Calculated properties

With r2SCAN+rVV10, we obtain for an unsupported 5-cation-layer HfO2 (111) slab cleaved from the monoclinic P21/c phase (with 4 × (O added as a peroxide) on each face per 49 Å² cell) (remark: not checked against measurements) a mean bond length in cation layer 1 (counted from the surface, mean of both faces) of 2.135 Å, a mean bond length in cation layer 2 (counted from the surface, mean of both faces) of 2.120 Å and a mean bond length in cation layer 3 (counted from the surface, mean of both faces) of 2.123 Å.
Calculations on a free-standing (001) slab of polar orthorhombic (Pca21) ZrO2 with 6 cation layers (polar axis c, 1×2 cell, with 1 × (F⁻ added on the positive face and O replaced by F on the negative face) per 53 Å² cell) with r2SCAN+rVV10 (remark: not checked against measurements) yield a mean bond length in cation layer 1 (counted from the polarization's positive face) of 2.074 Å, a mean bond length in cation layer 2 (counted from the polarization's positive face) of 2.147 Å, a mean bond length in cation layer 3 (counted from the polarization's positive face) of 2.136 Å, a mean bond length in cation layer 4 (counted from the polarization's positive face) of 2.157 Å, a mean bond length in cation layer 5 (counted from the polarization's positive face) of 2.159 Å and a mean bond length in cation layer 6 (counted from the polarization's positive face) of 2.066 Å.
Calculations on a free-standing (010) film of 6 cation layers cut from monoclinic (P21/c) Hf0.5Zr0.5O2 (Hf and Zr in alternate planes, 1×2 cell, bare) with r2SCAN+rVV10 (remark: not checked against measurements) yield a mean bond length in cation layer 1 (counted from the surface, mean of both faces) of 2.084 Å, a mean bond length in cation layer 2 (counted from the surface, mean of both faces) of 2.136 Å and a mean bond length in cation layer 3 (counted from the surface, mean of both faces) of 2.127 Å.
With r2SCAN+rVV10, we obtain for a free-standing (100) film of 6 cation layers cut from brookite (Pbca) TiO2 (indexed on a 9.2 × 5.4 × 5.1 Å cell, with 1 × (O replaced by 2 F) on each face per 28 Å² cell) (remark: not checked against measurements) a mean bond length in cation layer 1 (counted from the surface, mean of both faces) of 1.875 Å, a mean bond length in cation layer 2 (counted from the surface, mean of both faces) of 1.941 Å and a mean bond length in cation layer 3 (counted from the surface, mean of both faces) of 1.943 Å.